r²SCAN gives GaAlN2 (#156) a density of 4.752 g/cm³, a mean distance to the nearest neighbour of 1.906 Å, a lattice constant a of 3.143 Å, a lattice constant c of 5.093 Å and a shortest distance from Ga to another atom of 1.932 Å.

GGA-PBEsol gives Al2AgCu (#187) a density of 6.300 g/cm³, a mean distance to the nearest neighbour of 2.618 Å, a lattice constant a of 2.854 Å, a lattice constant c of 8.424 Å and a mean distance from the Al site to its 12 nearest neighbours of 2.764 Å.

r²SCAN predicts that Sn3PbSeS3 (#71) has a density of 5.955 g/cm³, a mean distance to the nearest neighbour of 2.933 Å, a lattice constant a of 8.344 Å, a lattice constant b of 8.351 Å and a lattice constant c of 11.82 Å.

GGA-PBEsol gives CoPtGe2 (#4) a density of 11.59 g/cm³, a mean distance to the nearest neighbour of 2.396 Å, a lattice constant a of 4.589 Å, a lattice constant b of 4.521 Å, a lattice constant c of 5.517 Å and a β of the conventional cell of 92.07 °.

GGA-PBE predicts that Mg4Al6O12S (#217) has a density of 2.506 g/cm³, a mean distance to the nearest neighbour of 1.845 Å, a lattice constant a of 8.620 Å and a mean distance from the Mg site to its 3 nearest neighbours of 1.994 Å.

GGA-PBEsol predicts that beta-quartz GeO2 (remark: doubtful) has a density of 3.526 g/cm³, a mean distance to the nearest neighbour of 1.736 Å, a lattice constant c of 5.897 Å and a shortest distance from Ge to another atom of 1.736 Å. In the lab, GeO2 (α, tetragonal, P42/mnm) shows a density of 6.239 g/cm³ (293 K).

GGA-PBE gives AuLi (#194) a density of 8.916 g/cm³, a mean distance to the nearest neighbour of 2.688 Å, a lattice constant a of 4.020 Å, a lattice constant c of 5.426 Å and a mean distance from the Li site to its 6 nearest neighbours of 2.688 Å.

GGA-PBEsol predicts that BaPCl (I4mm) has a density of 3.727 g/cm³, a mean distance to the nearest neighbour of 2.546 Å, a lattice constant a of 4.389 Å, a lattice constant c of 9.425 Å and a mean distance from the Ba site to its 5 nearest neighbours of 3.216 Å.

r²SCAN predicts that PbAl2SnO6 (#155) has a density of 7.415 g/cm³, a mean distance to the nearest neighbour of 1.976 Å, a lattice constant a of 5.291 Å, a lattice constant c of 13.19 Å and a mean distance from the Pb site to its 3 nearest neighbours of 2.398 Å.

GGA-PBE gives frankdicksonite (BaF2) (biaxial ε∥ = -2%, (110) plane) a density of 4.802 g/cm³, a mean distance to the nearest neighbour of 2.681 Å, a shortest distance from F to its first shell of neighbours of 2.681 Å, a longest distance from F to its first shell of neighbours of 2.722 Å and a strain normal to the (110) plane of 1.820 %. As measured, BaF2 (Fm-3m) has a density of 4.89 g/cm³ (undoped).

r²SCAN predicts that Ag2CO3 (P63/mmc) has a density of 5.639 g/cm³, a mean distance to the nearest neighbour of 1.698 Å, a lattice constant a of 5.142 Å, a lattice constant c of 7.092 Å and a mean distance from the Ag site to its 6 nearest neighbours of 2.509 Å. Experimentally, Ag2CO3 (monoclinic, P21/m) has a density of 6.077 g/cm³ (293 K).

GGA-PBE gives CuAlSiSe4 (Aem2) a density of 4.369 g/cm³, a mean distance to the nearest neighbour of 2.335 Å, a lattice constant a of 7.781 Å, a lattice constant b of 7.839 Å and a lattice constant c of 10.83 Å. When CuAlSiSe4 (tetragonal) is measured, the density is 4.23 g/cm³.

GGA-PBE predicts that TaSiC2 (#186) has a density of 7.782 g/cm³, a mean distance to the nearest neighbour of 1.969 Å, a lattice constant a of 3.213 Å, a lattice constant c of 11.13 Å and a mean distance from the Ta site to its 4 nearest neighbours of 2.085 Å.

GGA-PBE predicts that AgNa7O4 (#166) has a density of 2.195 g/cm³, a mean distance to the nearest neighbour of 2.150 Å, a lattice constant a of 7.239 Å, a lattice constant c of 16.64 Å and a mean distance from the Na site to its 2 nearest neighbours of 2.188 Å.

GGA-PBE gives VNbCN (#160) a density of 7.004 g/cm³, a mean distance to the nearest neighbour of 2.118 Å, a lattice constant a of 3.059 Å, a lattice constant c of 14.91 Å and a mean distance from the V site to its 6 nearest neighbours of 2.128 Å.

GGA-PBEsol gives Sr2RuPbO6 (#87) a density of 6.988 g/cm³, a mean distance to the nearest neighbour of 2.106 Å, a lattice constant a of 5.697 Å, a lattice constant c of 8.487 Å and a mean distance from the Pb site to its 6 nearest neighbours of 2.261 Å.

GGA-PBE gives diamond-cubic Ge (2.5 GPa) a density of 5.222 g/cm³, a mean distance to the nearest neighbour of 2.466 Å and a shortest distance from Ge to another atom of 2.466 Å. Experimentally, Ge (diamond cubic, Fd-3m) at ambient pressure has a density of 5.35 g/cm³ (given as specific gravity).

GGA-PBEsol predicts that YAlN2 (#166) has a density of 5.295 g/cm³, a mean distance to the nearest neighbour of 2.201 Å, a lattice constant a of 3.195 Å, a lattice constant c of 15.32 Å and a mean distance from the Y site to its 6 nearest neighbours of 2.340 Å.

GGA-PBE gives Ga2NSb (R3m) a density of 5.739 g/cm³, a mean distance to the nearest neighbour of 2.175 Å, a lattice constant a of 3.707 Å, a lattice constant c of 20.07 Å and a mean distance from the N site to its 4 nearest neighbours of 2.130 Å.

GGA-PBE predicts that VRu2NiSi2 (#26) has a density of 8.025 g/cm³, a mean distance to the nearest neighbour of 2.447 Å, a lattice constant a of 3.987 Å, a lattice constant b of 7.585 Å, a lattice constant c of 5.035 Å and a mean distance from the Ru site to its 4 nearest neighbours of 2.463 Å.

GGA-PBEsol predicts that In2AuSb3 (#44) has a density of 6.747 g/cm³, a mean distance to the nearest neighbour of 2.708 Å, a lattice constant a of 4.605 Å, a lattice constant b of 13.96 Å, a lattice constant c of 6.066 Å and a mean distance from the Au site to its 4 nearest neighbours of 2.646 Å.

GGA-PBEsol gives Ga4PN3 (#215) a density of 5.479 g/cm³, a mean distance to the nearest neighbour of 2.032 Å, a lattice constant a of 4.742 Å and a mean distance from the P site to its 4 nearest neighbours of 2.213 Å.

GGA-PBEsol gives Fe (#225) (remark: doubtful) a density of 9.399 g/cm³, a mean distance to the nearest neighbour of 2.407 Å, a lattice constant a of 3.405 Å and a mean distance from the Fe site to its 12 nearest neighbours of 2.407 Å. In the lab, it shows a = 3.59 Å (γ, fcc). In the lab, Fe (Im-3m) shows a density of 7870 kg/m³, or 7.87 g/cm³ (at STP).

DFT-LDA gives In2Al2NSb3 (R3m) a density of 5.295 g/cm³, a mean distance to the nearest neighbour of 2.441 Å, a lattice constant a of 4.154 Å, a lattice constant c of 41.73 Å and a mean distance from the N site to its 4 nearest neighbours of 2.279 Å.